Calculated properties

## bixbyite lanthanum sesquioxide, H_O defect
DFT (r2SCAN) results
remark: this charge state isn't settled
nearest-neighbour H–La distance, charge state 0: 2.44 Å
distance of the H atom from the lattice site, charge 0: 0.12 Å